First-principles data

Compound  System  Functional  Remark  Initial-state Zn 1s core-level shift (CLS) from the mean Zn binding energy in the defect-free film [eV]  Change in the atom's initial-state Zn 1s binding energy on introducing the defect [eV]
a-InGaZnO4 model prepared by cooling at 3 K/ps  Zn atom (bonded to 4 O; 3.44 Å from the defect) at an O vacancy holding two H (charge 0; as two H on metals; the missing O was bonded to 2 In and 1 Zn; nearest metals In at 2.0 Å, In at 2.1 Å, Zn at 2.2 Å, Ga at 2.9 Å and Zn at 3.3 Å)  DFT (r2SCAN)  not checked against measurements; a learned potential made the glass; with the core hole its sign may differ  0.57  0.05